compound, system, theory, remark, result
benzotriazole adsorbed on bare Ru(0001), "coverage 0.99 per nm², intact", rev-vdW-DF2, the same calculation in r2SCAN+rVV10 missed its lab check, E_ads (negative for stable adsorption) -2.79 eV
gas-phase abstraction Rh(cod)Cp + OH → Rh(cyclo[CH2CH2CHCHCH2CHCHCH])Cp + H2O, "cod: 1,5-cyclooctadiene", ωB97X-D3(BJ), -, reaction entropy change ΔS at 298 K and a pressure of 1 bar 16.1 J/(mol K); ZPE correction to ΔH_rxn -4.0 kJ/mol